compound  symmetry  case  method  result  experiment
CsSnClI₂  Pmmm, orthorhombic  +1% biaxial strain in the (001) plane  PBEsol  cell parameter a 4.560 angstrom; unit cell dimension b 5.488 angstrom; unit cell dimension c 8.222 angstrom; density 4.365 g/cm^3; mean nearest-neighbour distance 3.177 angstrom; shortest center-to-vertex distance in the Sn coordination polyhedron 2.744 angstrom  -
Ti2CN  R-3m  -2% biaxial strain in the (0001) plane  PBE  cell parameter a 2.975 angstrom; unit cell dimension c 30.10 angstrom; density 5.259 g/cm^3; mean nearest-neighbour distance 2.113 angstrom; shortest center-to-vertex distance in the N coordination polyhedron 2.110 angstrom; distance from N to its farthest first-shell neighbor 2.146 angstrom  -
Ge₃SSe₂  Immm, orthorhombic  -  PBE  cell parameter a 3.950 angstrom; unit cell dimension b 5.596 angstrom; unit cell dimension c 11.85 angstrom; density 5.171 g/cm^3; mean nearest-neighbour distance 2.768 angstrom  -
LaAgW₂O₈  C2/m, monoclinic  -2% biaxial strain in the (001) plane  PBEsol  cell parameter a 10.09 angstrom; unit cell dimension b 10.91 angstrom; unit cell dimension c 7.338 angstrom; density 7.689 g/cm^3; mean nearest-neighbour distance 1.926 angstrom; shortest center-to-vertex distance in the O coordination polyhedron 1.779 angstrom  -
Fe3O4  Fd-3m  -  PBEsol  cell parameter a 8.046 angstrom; density 5.904 g/cm^3; mean nearest-neighbour distance 1.909 angstrom  a = 8.394 Å (magnetite, natural mineral from schist), density = 5.21 g/cm³ (given as specific gravity)
PtNiGeSi  Pmn2₁, orthorhombic  +2.4% biaxial strain in the (001) plane  PBEsol  cell parameter a 3.578 angstrom; unit cell dimension b 5.647 angstrom; unit cell dimension c 5.701 angstrom; density 10.22 g/cm^3; mean nearest-neighbour distance 2.410 angstrom; shortest center-to-vertex distance in the Ni coordination polyhedron 2.371 angstrom  -
AlB3N4  C2/m  +0.5% biaxial strain in the (001) plane  rVV10  cell parameter a 9.180 angstrom; unit cell dimension b 5.296 angstrom; unit cell dimension c 6.730 angstrom; density 2.544 g/cm^3; mean nearest-neighbour distance 1.506 angstrom; shortest center-to-vertex distance in the N coordination polyhedron 1.448 angstrom  -
V4InC3  P63/mmc  +4.5% biaxial strain in the (0001) plane  PBE  cell parameter a 3.094 angstrom; unit cell dimension c 22.71 angstrom; density 6.255 g/cm^3; mean nearest-neighbour distance 2.179 angstrom; shortest center-to-vertex distance in the V coordination polyhedron 2.023 angstrom; distance from V to its farthest first-shell neighbor 2.166 angstrom  -